compound; symmetry; case; method; remark; result
Ti₅Ru₃; P4/mmm; (110) surface plane, 6.5 Å thick film; HISS; doubtful: it includes the strain energy of another functional's geometry; surface energy σ 2.70 J/m^2
Ga2Te2Se; Cc; -; hybrid DFT (HSE06); -; cell volume per atom 30.1 A^3/atom